1. Mo$_{6}$IrGe (space group Pm$\bar{3}$, No. 200): r2SCAN total magnetic moment per atom 0.0 Bohr magnetons per atom